Sr2Zn3In (Cm); r²SCAN; average QTAIM charge of Sr: 1.33 e; average QTAIM charge of Zn: -0.61 e; average QTAIM charge of In: -0.83 e
Y4NiS3 (P2/c, no. 13); r²SCAN; volume per atom: 21.6 Å³ per atom